DFT results

amorphous In-Ga-Zn oxide (In:Ga:Zn = 3:2:1), O atom (bonded to 2 In and 2 Ga; 3.00 Å from the defect) at an O vacancy (charge +2; the missing O was bonded to 1 In and 2 Ga; nearest metals In at 2.2 Å, Ga at 2.4 Å, Ga at 3.2 Å, In at 3.7 Å and Ga at 3.8 Å) by LAK on r2SCAN geometries (remark: such values missed their lab check; a learned potential made the glass) -> C_Q(¹⁷O) -3.46 MHz
reduced-density amorphous InGaZnO₄ (ρ = 5.24 g cm⁻³), O atom (bonded to 2 In and 1 Ga; 3.83 Å from the defect) at interstitial H (charge +1; as a hydroxyl; nearest metals Zn at 2.4 Å, Zn at 2.4 Å, Zn at 2.7 Å, In at 2.8 Å and Ga at 2.9 Å) by HSE06 on r2SCAN geometries (remark: such values missed their lab check; a learned potential made the glass; includes a lasting rearrangement of the glass) -> C_Q(¹⁷O) 4.65 MHz
In-Ga-Zn oxide (amorphous, 1:1:4 metal atomic ratio), O atom (bonded to 2 In and 2 Zn; 3.05 Å from the defect) (the lower in coupling of 2 such) at an O vacancy holding one H (charge -1; as H on metal; the missing O was bonded to 1 In, 1 Ga and 2 Zn; nearest metals Ga at 1.9 Å, Zn at 2.1 Å, In at 2.4 Å, Zn at 2.6 Å and In at 3.3 Å) by r²SCAN (remark: such values missed their lab check; a learned potential made the glass; it may ionize in a larger cell; metals trap two of the electrons, and in HSE06 such forms are almost never as stable as charge +1) -> C_Q(¹⁷O) 1.85 MHz, asymmetry ηQ of the quadrupole coupling tensor 0.87
a-Ga-Zn-O (cation ratio Ga:Zn = 5:1), O atom (bonded to 3 Ga and 1 Zn; 2.62 Å from the defect) at interstitial H (charge -1; as H on metal; nearest metals Ga at 1.5 Å, Zn at 2.2 Å, Ga at 2.7 Å, Ga at 3.0 Å and Ga at 3.3 Å) by LAK on r2SCAN geometries (remark: such values missed their lab check; a learned potential made the glass; usually not the lowest form at this charge; includes a lasting rearrangement of the glass; the sign means little, as η is near 1) -> C_Q(¹⁷O) 4.33 MHz
a-In-Ga-O (cation ratio In:Ga = 1:5), O atom (bonded to 3 Ga; 3.06 Å from the defect) (the lower in coupling of 2 such) at an O vacancy (charge 0; the missing O was bonded to 1 In and 2 Ga; nearest metals In at 1.8 Å, Ga at 1.8 Å, Ga at 3.0 Å, Ga at 3.1 Å and Ga at 3.5 Å) by HSE06 on r2SCAN geometries (remark: such values missed their lab check; a learned potential made the glass) -> C_Q(¹⁷O) 4.81 MHz
In-Ga-Zn oxide (amorphous, 1:3:6 metal atomic ratio), O atom (bonded to 2 Ga and 1 Zn; 2.90 Å from the defect) at an O vacancy holding one H (charge -1; as H on metal; the missing O was bonded to 2 Ga and 2 Zn; nearest metals Zn at 1.8 Å, Zn at 2.2 Å, Ga at 2.7 Å, Ga at 3.1 Å and Ga at 3.4 Å) by HSE06 on r2SCAN geometries (remark: such values missed their lab check; a learned potential made the glass; it may ionize in a larger cell; metals trap two of the electrons, and in HSE06 such forms are almost never as stable as charge +1) -> C_Q(¹⁷O) 5.32 MHz
a-Ga-Zn-O (cation ratio Ga:Zn = 1:1), O atom (bonded to 2 Ga and 2 Zn; 2.72 Å from the defect) at an O vacancy holding two H (charge 0; as two H on metals; the missing O was bonded to 2 Ga and 1 Zn; nearest metals Ga at 1.7 Å, Ga at 2.0 Å, Zn at 2.4 Å, Zn at 3.0 Å and Zn at 3.3 Å) by r²SCAN (remark: such values missed their lab check; a learned potential made the glass) -> C_Q(¹⁷O) 4.28 MHz, asymmetry ηQ of the quadrupole coupling tensor 0.43
In-Ga-Zn oxide (amorphous, 10:1:1 metal atomic ratio), O atom (bonded to 4 In; 3.68 Å from the defect) at interstitial H (charge -1; as H on metal; nearest metals In at 1.9 Å, In at 2.2 Å, Ga at 2.9 Å, Zn at 2.9 Å and In at 3.1 Å) by r²SCAN (remark: such values missed their lab check; a learned potential made the glass; usually not the lowest form at this charge) -> C_Q(¹⁷O) 1.00 MHz, asymmetry ηQ of the quadrupole coupling tensor 0.72
a-In-Ga-O (cation ratio In:Ga = 1:2), O atom (bonded to 1 In and 2 Ga at 1.82 to 2.19 Å), defect-free, melt-quenched sample 7 by r²SCAN (remark: such values missed their lab check; a learned potential made the glass) -> C_Q(¹⁷O) 5.00 MHz, asymmetry ηQ of the quadrupole coupling tensor 0.74
a-In-Zn-O (cation ratio In:Zn = 1:2), O atom (bonded to 2 In and 2 Zn; 3.55 Å from the defect) at interstitial H (charge -1; as a hydroxyl; nearest metals Zn at 2.5 Å, In at 2.8 Å, Zn at 2.9 Å, Zn at 3.1 Å and In at 3.1 Å) by r²SCAN (remark: such values missed their lab check; a learned potential made the glass; it may ionize in a larger cell; metals trap two of the electrons, and in HSE06 such forms are almost never as stable as charge +1) -> C_Q(¹⁷O) -2.40 MHz, asymmetry ηQ of the quadrupole coupling tensor 0.59
amorphous In-Ga-Zn oxide (In:Ga:Zn = 2:1:3), O atom (bonded to 1 In, 1 Ga and 2 Zn; 3.41 Å from the defect) at an O vacancy (charge 0; the missing O was bonded to 2 In and 1 Zn; nearest metals Zn at 1.3 Å, In at 2.1 Å, In at 2.2 Å, Ga at 2.9 Å and Ga at 3.0 Å) by HSE06 on r2SCAN geometries (remark: such values missed their lab check; a learned potential made the glass) -> C_Q(¹⁷O) -3.16 MHz
In-Ga-Zn oxide (amorphous, 2:1:1 metal atomic ratio), O atom (bonded to 2 In, 1 Ga and 1 Zn; 3.33 Å from the defect) at an O vacancy with one H 2.2 Å away (charge -1; as H on metal; the missing O was bonded to 1 In and 2 Ga; the metals nearest to the vacant site are Ga at 1.0 Å, Ga at 1.8 Å, In at 2.7 Å, In at 3.0 Å and Zn at 3.4 Å) by LAK on r2SCAN geometries (remark: such values missed their lab check; a learned potential made the glass; metals trap two of the electrons, and in HSE06 such forms are almost never as stable as charge +1) -> C_Q(¹⁷O) -1.85 MHz
In-Ga-Zn oxide (amorphous, 5:1:3 metal atomic ratio), O atom (bonded to 2 In and 3 Zn; to 1 In and 3 Zn without the defect; 3.26 Å from the defect) at interstitial H (charge -1; as H on metal; nearest metals Zn at 1.7 Å, In at 1.9 Å, Zn at 2.6 Å, In at 3.2 Å and In at 3.3 Å) by HSE06 on r2SCAN geometries (remark: such values missed their lab check; a learned potential made the glass; usually not the lowest form at this charge; includes a lasting rearrangement of the glass) -> C_Q(¹⁷O) 2.07 MHz
In-Ga-Zn oxide (amorphous, 2:3:1 metal atomic ratio), O atom (bonded to 2 In and 1 Ga; 3.70 Å from the defect) at an O vacancy holding one H (charge +1; as H on metal; the missing O was bonded to 2 In and 2 Ga; nearest metals Ga at 1.9 Å, Ga at 2.4 Å, In at 2.4 Å, In at 2.8 Å and In at 3.4 Å) by LAK on r2SCAN geometries (remark: such values missed their lab check; a learned potential made the glass) -> C_Q(¹⁷O) 6.21 MHz
In-Ga-Zn oxide (amorphous, 1:2:1 metal atomic ratio), O atom (bonded to 1 In and 2 Ga; to 1 In and 3 Ga without the defect; 2.59 Å from the defect) at an O vacancy (charge +2; the missing O was bonded to 1 In and 3 Ga; nearest metals In at 2.0 Å, Ga at 2.3 Å, Ga at 2.3 Å, Ga at 2.6 Å and Ga at 3.4 Å) by LAK on r2SCAN geometries (remark: such values missed their lab check; a learned potential made the glass; includes a lasting rearrangement of the glass; the sign means little, as η is near 1) -> C_Q(¹⁷O) -3.73 MHz
a-In-Ga-O (cation ratio In:Ga = 2:1), O atom (bonded to 1 In and 2 Ga; 2.58 Å from the defect) at interstitial H (charge -1; as H on metal; nearest metals Ga at 1.7 Å, In at 1.9 Å, In at 2.9 Å, In at 3.2 Å and Ga at 3.6 Å) by LAK on r2SCAN geometries (remark: such values missed their lab check; a learned potential made the glass; usually not the lowest form at this charge) -> C_Q(¹⁷O) 5.11 MHz
In-Ga-Zn oxide (amorphous, 4:1:1 metal atomic ratio), O atom (bonded to 3 In and 1 Ga; 3.80 Å from the defect) at interstitial H (charge +1; as a hydroxyl; nearest metals In at 2.7 Å, Zn at 2.7 Å, Zn at 2.8 Å, In at 2.8 Å and In at 2.9 Å) by r²SCAN (remark: such values missed their lab check; a learned potential made the glass) -> C_Q(¹⁷O) -2.96 MHz, asymmetry ηQ of the quadrupole coupling tensor 0.25
a-Ga-Zn-O (cation ratio Ga:Zn = 1:2), O atom (neighbours Zn at 1.90 Å (which has 4 O), Zn at 1.96 Å (4 O), Zn at 2.01 Å (3 O), Zn at 2.06 Å (5 O); 3.57 Å from the defect) at an O vacancy holding one H (charge -1; as H on metal; the missing O was bonded to 1 Ga and 3 Zn; nearest metals Zn at 1.8 Å, Zn at 1.9 Å, Zn at 1.9 Å, Ga at 2.3 Å and Zn at 3.2 Å) by HSE06 on r2SCAN geometries (remark: such values missed their lab check; a learned potential made the glass; metals trap two of the electrons, and in HSE06 such forms are almost never as stable as charge +1) -> C_Q(¹⁷O) -1.72 MHz, asymmetry ηQ of the quadrupole coupling tensor 0.68
a-In-Zn-O (cation ratio In:Zn = 1:1), O atom (bonded to 2 In and 2 Zn; 2.96 Å from the defect) at an O vacancy holding one H (charge +1; as H on metal; the missing O was bonded to 2 In and 2 Zn; nearest metals Zn at 1.9 Å, In at 2.1 Å, In at 2.2 Å, Zn at 2.3 Å and Zn at 3.0 Å) by LAK on r2SCAN geometries (remark: such values missed their lab check; a learned potential made the glass; the sign means little, as η is near 1) -> C_Q(¹⁷O) -3.18 MHz
a-Ga-Zn-O (cation ratio Ga:Zn = 2:1), O atom (bonded to 2 Ga and 1 Zn; 3.08 Å from the defect) at interstitial H (charge -1; as a hydroxyl; nearest metals Zn at 2.3 Å, Ga at 2.4 Å, Ga at 2.5 Å, Zn at 2.6 Å and Ga at 3.3 Å) by LAK on r2SCAN geometries (remark: such values missed their lab check; a learned potential made the glass; it may ionize in a larger cell; metals trap two of the electrons) -> C_Q(¹⁷O) 5.73 MHz
a-Ga-Zn-O (cation ratio Ga:Zn = 1:5), O atom (neighbours Ga at 1.84 Å (which has 4 O), Zn at 1.98 Å (4 O), Zn at 2.06 Å (4 O), Zn at 2.09 Å (4 O); 3.83 Å from the defect) at interstitial H (charge -1; as H on metal; nearest metals Zn at 1.6 Å, Zn at 1.7 Å, Ga at 3.3 Å, Zn at 3.4 Å and Zn at 3.5 Å) by r²SCAN (remark: such values missed their lab check; a learned potential made the glass; usually not the lowest form at this charge; includes a lasting rearrangement of the glass) -> C_Q(¹⁷O) -2.83 MHz, asymmetry ηQ of the quadrupole coupling tensor 0.57
a-In-Zn-O (cation ratio In:Zn = 2:1), O atom (bonded to 3 In and 1 Zn; 3.94 Å from the defect) at an O vacancy (charge 0; the missing O was bonded to 3 In; nearest metals In at 1.6 Å, In at 2.0 Å, In at 2.4 Å, Zn at 3.1 Å and In at 3.5 Å) by r²SCAN (remark: such values missed their lab check; a learned potential made the glass) -> C_Q(¹⁷O) 1.74 MHz, asymmetry ηQ of the quadrupole coupling tensor 0.81
In-Ga-Zn oxide (amorphous, 5:1:6 metal atomic ratio), O atom (bonded to 3 In and 1 Zn; 2.64 Å from the defect) at interstitial H (charge +1; as a hydroxyl; nearest metals In at 2.6 Å, Zn at 2.7 Å, In at 2.8 Å, In at 2.8 Å and Ga at 2.9 Å) by LAK on r2SCAN geometries (remark: such values missed their lab check; a learned potential made the glass) -> C_Q(¹⁷O) -3.19 MHz
amorphous Ga₂O₃, O atom (bonded to 3 Ga; 3.76 Å from the defect) (the higher in coupling of 2 such) at interstitial H (charge +1; as a hydroxyl; nearest metals Ga at 2.4 Å, Ga at 2.4 Å, Ga at 2.6 Å, Ga at 2.7 Å and Ga at 3.4 Å) by r²SCAN (remark: such values missed their lab check; a learned potential made the glass) -> C_Q(¹⁷O) 6.20 MHz, asymmetry ηQ of the quadrupole coupling tensor 0.73
a-In-Ga-O (cation ratio In:Ga = 3:1), O atom (bonded to 4 In; 3.61 Å from the defect) at interstitial H (charge +1; as a hydroxyl; nearest metals Ga at 2.5 Å, In at 2.5 Å, In at 2.6 Å, In at 2.6 Å and In at 3.1 Å) by HSE06 on r2SCAN geometries (remark: such values missed their lab check; a learned potential made the glass) -> C_Q(¹⁷O) 2.98 MHz
a-In-Zn-O (cation ratio In:Zn = 1:3), O atom (bonded to 2 In and 2 Zn at 1.95 to 2.31 Å), defect-free, melt-quenched sample 7 by r²SCAN (remark: such values missed their lab check; a learned potential made the glass) -> C_Q(¹⁷O) 1.75 MHz, asymmetry ηQ of the quadrupole coupling tensor 0.45
amorphous In-Zn oxide (In:Zn = 5:1), O atom (bonded to 4 In; 2.81 Å from the defect) at interstitial H (charge +1; as a hydroxyl; nearest metals Zn at 2.5 Å, Zn at 2.5 Å, In at 2.7 Å, In at 2.7 Å and In at 2.8 Å) by LAK on r2SCAN geometries (remark: such values missed their lab check; a learned potential made the glass) -> C_Q(¹⁷O) 2.90 MHz
amorphous In2O3, O atom (bonded to 3 In; to 4 In without the defect; 2.95 Å from the defect) at interstitial H (charge -1; as a hydroxyl; nearest metals In at 2.6 Å, In at 2.7 Å, In at 2.7 Å, In at 2.8 Å and In at 2.9 Å) by LAK on r2SCAN geometries (remark: such values missed their lab check; a learned potential made the glass; it may ionize in a larger cell; metals trap two of the electrons, and in HSE06 such forms are almost never as stable as charge +1; includes a lasting rearrangement of the glass) -> C_Q(¹⁷O) 4.74 MHz